{"formula": "Cu", "sg": "Fm-3m", "case": "Mo randomly substituted for Cu, c = 12.0/100 per lattice site, FM starting guess, static ions, averaged over current directions", "xc": "PBEsol + Kubo-Greenwood", "remark": "relaxed without spin", "residual resistivity ρ_↑ of the spin channel parallel to the initial magnetic moments [micro-ohm cm]": 270, "spin-resolved residual resistivity for spin opposite to the starting magnetization [micro-ohm cm]": 270}
{"formula": "a-InGaO (In:Ga = 1:5)", "case": "O atom (bonded to 1 In and 2 Ga at 1.80 to 2.18 Å) (the 3rd highest in coupling of 3 such), non-defective cell, melt-quench realization 4", "xc": "HSE06 on r2SCAN geometries", "remark": "such values missed their lab check; a learned potential made the glass", "¹⁷O NMR quadrupolar coupling parameter C_Q [MHz]": 5.06}